[PET-OMAD-S (machine-learned potential)] As4Ga6PSb (space group P3m1, No. 156): volume = 23 Å³ per atom
[r²SCAN] Br2K2ORb2 (space group I4/mmm, No. 139): volume = 33 Å³ per atom